Pd_{Si} in 4H-SiC (P6_3mc) (4H polytype, hexagonal silicon site, q = -1, 3 unpaired spins, without phonon-carrier scattering, orientation-averaged) was studied in HSE06 (partly with r²SCAN force constants) + T-matrix and Boltzmann transport (remark: the same calculation in r2SCAN missed its lab check on dopants that give free carriers; the defect's scattering is probably a little low; leaves out scattering by the defect's spin or reorientation; from a small supercell, whose images affect the defect strongly), where its κ_L at 300 K with 1 × 10¹⁷ defects/cm³ equals 464 W/mK, its lattice thermal conductivity at 300 K for a defect concentration of 1 × 10¹⁸ cm⁻³ equals 429 W/mK, its phonon contribution to the thermal conductivity at 300 K with 1 × 10¹⁹ defects per cm³ equals 334 W/mK and its lattice thermal conductivity at 300 K for a defect concentration of 1 × 10²⁰ cm⁻³ equals 170 W/mK.